Relaxed structures from a DFT study of Mg on Si's site at the C core of the 30° Shockley partial in SiC (F-43m)

They can include metastable forms and reference structures, such as a clean host or a free molecule. Learned potentials proposed many of the starting structures, and made any amorphous part.

The defect in the dipole's cell (C288MgSi287, net moment 2 μB), relaxed in r2SCAN:
576
Lattice="16.4965 -15.1155 0.7512 15.6266 15.1155 -0.6638 0 0 12.3218" pbc="T T T"
C 9.606 7.228 -0.273
Si 20.331 5.337 -0.164
C 20.296 7.201 -0.166
Si 11.402 7.853 -0.188
Si 22.061 7.862 -0.215
C 11.42 9.747 -0.167
C 16.853 2.194 -0.055
Si 13.277 2.829 -0.093
Si 18.616 2.827 -0.079
C 13.222 4.712 -0.142
C 18.564 4.705 -0.122
Si 15.002 5.337 -0.121
C 14.981 7.223 -0.13
Si 16.76 7.849 -0.125
C 16.759 9.735 -0.099
Si 13.215 10.369 -0.105
Si 18.536 10.357 -0.114
C 18.565 12.245 -0.067
Si 11.683 0.312 0.036
C 13.266 12.261 -0.035
Si 15.065 12.896 -0.016
C 9.989 -0.341 0.109
Si 10.033 -2.231 0.219
Si 20.636 -2.187 0.178
C 22.521 -5.333 0.317
Mg 8.227 -4.884 0.331
C 24.322 -2.76 0.334
Si 24.315 -4.681 0.387
C 8.294 -2.811 0.368
C 6.267 -5.442 0.499
Si 4.703 -2.239 0.552
Si 26.149 -2.174 0.653
C 4.735 -0.339 0.659
Si 3.046 0.317 0.746
C 31.682 -0.322 0.845
Si 29.928 0.317 0.897
C 3.236 2.209 0.914
C 26.304 -0.286 0.955
Si 5.056 2.819 0.975
Si 26.524 2.894 1.135
C 5.098 4.712 1.057
C 26.546 4.766 1.166
Si 6.904 5.318 1.188
Si 8.707 7.872 1.241
C 7.367 -0.501 1.274
C 8.784 2.143 1.315
C 24.752 2.349 1.257
C 10.523 4.701 1.328
Si 22.991 5.388 1.289
C 22.976 7.255 1.301
Si 10.566 2.809 1.382
Si 21.272 2.845 1.403
C 15.9 4.709 1.428
C 21.233 4.726 1.368
Si 12.312 5.333 1.381
Si 17.673 5.337 1.418
C 12.3 7.224 1.366
C 17.646 7.219 1.412
Si 19.419 7.848 1.386
Si 14.088 7.85 1.407
C 14.098 9.74 1.435
C 19.384 9.729 1.429
C 23.089 -0.309 1.491
C 14.182 2.196 1.472
C 19.516 2.204 1.466
Si 15.952 2.825 1.473
Si 15.884 10.367 1.453
C 15.929 12.258 1.512
Si 17.716 12.892 1.501
C 12.531 -0.322 1.616
C 17.848 -0.318 1.583
Si 9.006 0.267 1.569
Si 14.286 0.311 1.581
Si 19.603 0.32 1.551
Si 24.729 0.53 1.592
C 14.402 -12.903 1.692
Si 16.185 -12.273 1.671
C 16.232 -10.382 1.729
Si 18.018 -9.755 1.741
C 14.453 -5.346 1.747
Si 16.226 -4.719 1.735
C 16.178 -2.833 1.686
Si 12.624 -2.206 1.703
Si 17.947 -2.202 1.682
Si 12.692 -9.736 1.777
C 12.693 -7.855 1.793
C 18.034 -7.864 1.762
Si 14.468 -7.231 1.761
Si 19.821 -7.239 1.799
C 19.814 -5.347 1.779
Si 10.915 -4.72 1.806
Si 21.6 -4.712 1.828
C 10.87 -2.846 1.778
C 21.559 -2.823 1.763
Si 23.336 -2.158 1.785
C 23.415 -7.887 1.918
Si 9.132 -7.266 1.901
Si 7.339 -2.311 1.876
C 25.219 -5.331 1.964
Si 5.53 -4.778 2.025
C 5.575 -2.896 2.049
C 9.221 -5.424 2.102
Si 27.024 -4.727 2.113
Si 5.787 0.274 2.12
C 27.065 -2.834 2.188
Si 28.883 -2.217 2.264
C 2.188 -0.327 2.279
Si 0.441 0.314 2.328
C 29.03 -0.323 2.416
Si 27.297 0.323 2.504
C 5.987 2.153 2.506
C 27.379 2.224 2.645
Si 25.662 5.374 2.732
Si 7.815 2.743 2.78
Si 23.89 2.947 2.827
C 7.812 4.662 2.765
C 23.876 4.799 2.817
Si 9.605 5.319 2.841
C 9.606 7.227 2.808
C 22.164 2.224 2.943
C 13.217 4.705 2.939
Si 20.341 5.35 2.915
C 20.319 7.23 2.913
Si 11.401 7.854 2.893
Si 22.089 7.869 2.859
C 11.416 9.75 2.915
Si 22.225 0.332 3.042
C 11.482 2.182 2.965
C 16.857 2.198 3.025
Si 13.266 2.818 2.99
Si 18.62 2.832 3.001
C 18.572 4.715 2.958
Si 14.999 5.334 2.961
C 14.98 7.221 2.951
Si 16.76 7.85 2.958
C 16.757 9.739 2.988
Si 13.211 10.37 2.977
Si 18.533 10.365 2.974
C 13.257 12.263 3.048
C 18.59 12.258 3.016
C 15.195 -0.32 3.126
C 20.488 -0.31 3.119
Si 11.588 0.301 3.131
Si 16.948 0.313 3.109
Si 15.055 12.896 3.067
C 17.059 -12.905 3.201
Si 18.855 -12.276 3.213
C 13.519 -2.839 3.243
C 18.858 -2.832 3.248
Si 15.279 -2.204 3.214
C 9.792 -0.345 3.213
Si 13.53 -12.266 3.251
C 13.569 -10.376 3.301
C 18.906 -10.384 3.282
Si 20.702 -9.764 3.338
Si 15.348 -9.75 3.278
C 15.358 -7.861 3.298
Si 11.808 -7.238 3.346
Si 17.139 -7.235 3.299
C 11.803 -5.36 3.345
C 17.126 -5.347 3.284
Si 13.568 -4.721 3.289
Si 18.906 -4.719 3.302
Si 9.946 -2.221 3.311
Si 20.632 -2.194 3.264
C 10.039 -7.878 3.42
C 20.722 -7.866 3.353
Si 22.517 -7.239 3.43
C 22.523 -5.33 3.397
C 24.332 -2.75 3.41
C 6.439 -5.372 3.55
Si 8.196 -4.728 3.489
Si 24.318 -4.678 3.466
C 8.177 -2.816 3.467
Si 4.756 -2.245 3.632
Si 26.179 -2.186 3.731
C 4.942 -0.35 3.719
Si 3.142 0.303 3.81
C 31.654 -0.323 3.931
C 26.42 -0.318 4.047
Si 29.906 0.317 3.988
Si 24.775 0.527 3.957
C 3.259 2.198 3.988
Si 5.071 2.81 4.049
C 5.104 4.708 4.13
Si 26.539 2.898 4.222
C 24.782 2.341 4.343
C 26.554 4.766 4.251
Si 6.905 5.317 4.265
Si 8.707 7.873 4.32
C 8.75 2.125 4.415
C 10.516 4.691 4.41
C 21.233 4.73 4.448
Si 22.992 5.391 4.377
C 12.298 7.22 4.446
C 22.981 7.258 4.381
C 14.183 2.194 4.549
C 19.513 2.206 4.546
Si 10.551 2.795 4.47
Si 21.268 2.848 4.486
C 15.902 4.71 4.508
Si 12.308 5.328 4.462
Si 17.676 5.339 4.498
C 17.653 7.222 4.492
Si 14.087 7.849 4.488
Si 19.427 7.849 4.466
C 14.097 9.739 4.516
C 19.416 9.729 4.493
Si 15.881 10.368 4.534
C 23.199 -0.273 4.597
Si 14.286 0.308 4.643
Si 19.591 0.321 4.641
Si 15.953 2.825 4.552
C 15.929 12.259 4.588
Si 17.716 12.896 4.574
C 12.534 -0.329 4.664
C 17.84 -0.318 4.667
C 14.395 -12.903 4.773
Si 16.18 -12.271 4.752
C 16.23 -10.381 4.809
Si 18.017 -9.752 4.821
C 18.035 -7.861 4.842
Si 14.471 -7.232 4.843
C 14.455 -5.348 4.832
Si 16.228 -4.719 4.817
C 10.857 -2.86 4.831
C 16.177 -2.834 4.769
C 21.576 -2.809 4.843
Si 12.613 -2.214 4.77
Si 17.945 -2.202 4.765
Si 8.927 0.26 4.821
Si 12.697 -9.737 4.859
C 12.697 -7.857 4.876
Si 19.823 -7.235 4.879
C 19.819 -5.342 4.859
Si 10.891 -4.74 4.88
Si 21.607 -4.704 4.908
Si 23.365 -2.14 4.873
C 23.415 -7.887 4.997
Si 9.134 -7.253 4.963
C 9.127 -5.387 4.973
C 25.217 -5.331 5.045
Si 5.56 -4.769 5.114
Si 7.329 -2.292 5.112
Si 27.021 -4.728 5.198
C 5.57 -2.9 5.157
C 27.059 -2.835 5.282
C 2.199 -0.323 5.325
Si 28.876 -2.211 5.353
Si 0.447 0.315 5.385
Si 5.716 0.292 5.37
C 29.006 -0.317 5.519
Si 27.251 0.334 5.604
C 5.954 2.178 5.604
C 7.337 -0.486 5.683
C 27.38 2.226 5.731
C 7.806 4.671 5.847
Si 25.659 5.384 5.811
Si 7.796 2.759 5.87
Si 23.897 2.908 5.896
C 23.881 4.779 5.892
Si 9.603 5.321 5.922
C 9.605 7.228 5.888
Si 22.09 7.861 5.94
C 11.499 2.184 6.043
C 22.162 2.227 6.018
C 13.221 4.709 6.019
C 18.572 4.714 6.039
Si 15.002 5.337 6.04
Si 20.34 5.348 5.997
C 14.983 7.223 6.031
C 20.319 7.226 5.993
Si 11.401 7.853 5.973
Si 16.763 7.85 6.037
C 11.418 9.747 5.994
Si 18.542 10.361 6.047
Si 22.26 0.345 6.104
C 16.854 2.197 6.106
Si 13.273 2.824 6.068
Si 18.618 2.832 6.082
C 16.764 9.736 6.063
Si 13.212 10.37 6.056
C 18.563 12.247 6.095
C 13.264 12.261 6.126
Si 15.063 12.898 6.146
C 15.177 -0.32 6.209
C 20.506 -0.303 6.182
Si 11.668 0.299 6.199
Si 16.939 0.312 6.191
C 17.062 -12.904 6.275
Si 13.529 -12.268 6.335
Si 18.859 -12.276 6.288
C 13.505 -2.837 6.322
C 18.862 -2.83 6.326
Si 15.27 -2.205 6.294
Si 20.636 -2.187 6.339
C 9.974 -0.364 6.272
C 13.571 -10.379 6.382
C 18.907 -10.385 6.357
Si 15.349 -9.75 6.36
Si 20.703 -9.768 6.414
C 15.361 -7.863 6.378
C 20.723 -7.869 6.433
Si 11.802 -7.234 6.426
Si 17.141 -7.234 6.379
C 11.786 -5.353 6.413
C 17.132 -5.347 6.363
Si 13.555 -4.721 6.369
Si 18.91 -4.717 6.381
Si 9.988 -2.254 6.387
C 10.029 -7.859 6.488
Si 22.516 -7.242 6.51
C 22.521 -5.333 6.478
Si 8.246 -4.815 6.529
Si 24.315 -4.681 6.548
C 8.271 -2.994 6.521
C 24.322 -2.76 6.495
C 6.457 -5.39 6.623
Si 4.7 -2.234 6.715
Si 26.149 -2.174 6.814
C 4.732 -0.337 6.822
Si 3.045 0.319 6.907
C 31.681 -0.321 7.007
C 26.304 -0.286 7.116
Si 29.928 0.317 7.058
C 3.236 2.211 7.075
Si 5.057 2.82 7.136
C 5.098 4.713 7.218
Si 26.526 2.891 7.296
C 26.55 4.759 7.326
Si 6.903 5.319 7.349
C 7.367 -0.5 7.421
C 24.753 2.348 7.419
Si 8.707 7.873 7.402
C 8.785 2.145 7.476
Si 10.566 2.809 7.543
C 10.524 4.701 7.488
C 21.236 4.731 7.528
Si 12.312 5.334 7.542
Si 22.996 5.391 7.451
C 12.301 7.224 7.526
C 22.985 7.258 7.461
Si 19.431 7.851 7.546
C 14.182 2.195 7.632
C 19.517 2.206 7.627
Si 15.953 2.826 7.634
Si 21.273 2.848 7.563
C 15.903 4.711 7.589
Si 17.677 5.34 7.58
C 17.655 7.224 7.572
Si 14.088 7.851 7.568
C 14.098 9.741 7.594
C 19.426 9.732 7.567
Si 15.883 10.369 7.611
C 17.849 -0.317 7.743
C 23.089 -0.309 7.652
Si 9.002 0.268 7.729
Si 14.283 0.31 7.741
Si 19.603 0.322 7.711
C 15.928 12.259 7.673
Si 17.715 12.895 7.661
Si 16.185 -12.272 7.832
C 16.18 -2.833 7.845
Si 17.948 -2.201 7.842
C 12.528 -0.325 7.776
Si 24.728 0.53 7.754
C 14.402 -12.903 7.853
C 16.232 -10.382 7.89
Si 18.018 -9.755 7.902
Si 12.694 -9.739 7.937
C 18.034 -7.864 7.924
Si 14.472 -7.231 7.92
C 14.464 -5.347 7.901
C 19.814 -5.347 7.94
Si 16.231 -4.719 7.892
C 10.859 -2.854 7.935
C 21.559 -2.822 7.924
Si 12.614 -2.211 7.862
Si 23.336 -2.158 7.946
C 12.699 -7.859 7.95
Si 19.821 -7.238 7.96
C 9.131 -5.382 8.04
Si 10.896 -4.738 7.967
Si 21.6 -4.712 7.989
Si 7.357 -2.303 8
C 23.415 -7.886 8.079
Si 9.14 -7.249 8.053
C 25.218 -5.331 8.125
Si 5.574 -4.764 8.184
C 5.587 -2.891 8.203
Si 27.023 -4.727 8.274
C 27.064 -2.834 8.35
Si 5.795 0.273 8.277
Si 28.882 -2.216 8.425
C 2.186 -0.326 8.44
Si 0.44 0.315 8.489
C 29.03 -0.322 8.577
Si 27.297 0.324 8.666
C 5.988 2.153 8.666
C 27.379 2.224 8.807
Si 7.816 2.744 8.939
C 7.812 4.663 8.926
Si 25.666 5.38 8.887
Si 23.891 2.951 8.988
C 23.878 4.803 8.979
Si 9.606 5.32 9.001
C 9.606 7.228 8.968
Si 22.096 7.874 9.022
C 11.484 2.184 9.125
C 22.165 2.226 9.103
C 13.218 4.707 9.099
C 18.574 4.717 9.119
Si 15.001 5.336 9.121
Si 20.344 5.353 9.078
C 14.982 7.223 9.11
C 20.323 7.233 9.074
Si 11.401 7.854 9.053
Si 16.763 7.851 9.116
C 16.764 9.739 9.137
C 11.417 9.75 9.075
Si 13.212 10.371 9.137
Si 18.543 10.365 9.119
Si 22.225 0.334 9.202
C 16.858 2.199 9.185
Si 13.267 2.82 9.151
Si 18.621 2.833 9.161
C 13.257 12.263 9.209
C 18.594 12.258 9.171
Si 15.055 12.897 9.228
C 15.197 -0.318 9.286
C 20.489 -0.309 9.279
Si 11.59 0.304 9.29
Si 16.95 0.314 9.269
C 17.059 -12.904 9.362
Si 13.529 -12.265 9.413
Si 18.855 -12.275 9.374
C 18.906 -10.384 9.444
Si 15.348 -9.749 9.44
C 17.127 -5.346 9.445
Si 13.575 -4.722 9.438
C 13.523 -2.838 9.398
C 18.858 -2.832 9.408
Si 15.28 -2.203 9.372
Si 20.632 -2.193 9.425
C 9.796 -0.342 9.371
C 13.569 -10.375 9.463
Si 20.701 -9.763 9.499
C 15.358 -7.86 9.459
C 20.722 -7.866 9.515
Si 11.81 -7.233 9.501
Si 17.139 -7.234 9.46
C 11.828 -5.356 9.473
Si 18.906 -4.719 9.463
Si 9.951 -2.219 9.469
C 10.045 -7.881 9.555
Si 22.517 -7.239 9.591
C 22.523 -5.33 9.558
Si 8.236 -4.741 9.594
Si 24.318 -4.678 9.628
C 8.185 -2.818 9.601
C 24.331 -2.75 9.571
C 6.459 -5.369 9.709
Si 4.761 -2.246 9.787
Si 26.179 -2.185 9.892
C 4.942 -0.351 9.876
Si 3.142 0.302 9.969
C 31.654 -0.323 10.093
Si 29.906 0.318 10.149
Si 24.775 0.529 10.119
C 3.26 2.197 10.149
C 26.42 -0.318 10.208
Si 5.072 2.809 10.207
C 5.104 4.707 10.291
Si 26.538 2.903 10.383
C 26.552 4.771 10.411
Si 6.906 5.318 10.426
C 24.782 2.343 10.505
Si 22.994 5.403 10.539
C 22.984 7.272 10.547
Si 8.707 7.873 10.481
C 8.752 2.128 10.575
Si 10.554 2.798 10.63
Si 21.27 2.849 10.646
C 10.517 4.693 10.571
C 21.235 4.732 10.609
Si 12.31 5.33 10.622
C 12.299 7.222 10.606
Si 14.088 7.849 10.647
Si 19.423 7.847 10.627
C 19.397 9.726 10.639
C 14.185 2.197 10.71
C 19.514 2.206 10.707
Si 15.955 2.826 10.713
C 15.901 4.71 10.668
Si 17.675 5.337 10.659
C 17.648 7.22 10.651
C 14.1 9.739 10.673
Si 15.886 10.367 10.69
C 15.932 12.258 10.747
Si 17.719 12.893 10.733
C 12.541 -0.323 10.823
C 17.841 -0.317 10.828
C 23.199 -0.272 10.758
Si 14.291 0.312 10.802
Si 19.592 0.322 10.801
C 14.395 -12.902 10.935
Si 16.18 -12.27 10.913
C 16.178 -2.833 10.929
Si 12.624 -2.208 10.925
Si 17.945 -2.202 10.925
C 16.23 -10.38 10.971
Si 18.016 -9.751 10.983
Si 12.695 -9.732 11.02
C 12.695 -7.852 11.037
C 18.034 -7.861 11.004
Si 14.469 -7.229 11.004
Si 19.822 -7.235 11.041
C 9.238 -5.413 10.952
C 14.456 -5.345 10.99
C 19.818 -5.342 11.021
Si 10.917 -4.739 11.006
Si 16.227 -4.718 10.978
C 10.875 -2.851 10.984
C 21.576 -2.809 11.004
Si 23.365 -2.14 11.034
Si 8.936 0.265 10.976
Si 9.149 -7.235 11.101
Si 21.606 -4.704 11.07
C 23.416 -7.887 11.158
C 25.217 -5.331 11.206
Si 7.326 -2.297 11.228
Si 5.551 -4.778 11.282
C 5.573 -2.904 11.314
Si 27.022 -4.727 11.359
C 27.06 -2.834 11.443
Si 28.876 -2.21 11.514
C 2.201 -0.325 11.485
Si 0.449 0.314 11.545
Si 5.713 0.29 11.526
C 29.006 -0.316 11.68
C 7.341 -0.485 11.82
Si 27.251 0.336 11.766
C 5.956 2.177 11.765
C 27.379 2.23 11.893
Si 7.797 2.758 12.031
C 7.807 4.671 12.008
Si 25.655 5.392 11.97
Si 23.896 2.91 12.056
C 23.88 4.782 12.054
Si 9.604 5.322 12.082
C 11.505 2.193 12.204
C 22.162 2.227 12.178
C 20.505 -0.303 12.343
Si 22.26 0.345 12.265
C 17.063 -12.905 12.436
Si 18.859 -12.277 12.448
C 15.179 -0.319 12.37
Si 16.939 0.311 12.352
Si 13.528 -12.266 12.497
C 13.569 -10.376 12.544
C 18.907 -10.385 12.518
Si 15.348 -9.749 12.521
C 15.358 -7.861 12.54
Si 17.139 -7.234 12.541
C 17.128 -5.346 12.526
Si 13.556 -4.718 12.528
Si 18.907 -4.717 12.543
C 13.509 -2.833 12.483
C 18.861 -2.83 12.487
Si 15.272 -2.204 12.455
Si 20.704 -9.768 12.575
C 20.723 -7.87 12.593
C 10.023 -7.845 12.649
Si 11.8 -7.226 12.587
C 11.785 -5.346 12.573
Si 22.516 -7.242 12.671
